Formula; Symmetry; Functional; Calculated Eg [eV]
YInScAlN4; P2/m; r²SCAN0; 3.69